{"formula": "WSi2", "sg": "I4/mmm", "case": "Co on Si's site", "xc": "DFT-PBEsol", "remark": "not checked against measurements", "defect formation energy relative to the lowest-energy Co site at the W-rich limit where a native defect becomes spontaneous [eV]": 0.00, "defect formation energy relative to the lowest-energy Co site at the Si-rich limit where a native defect becomes spontaneous [eV]": 4.49, "relative formation energy of Co (most stable site = 0) at chemical potentials midway between the two limits [eV]": 0.55}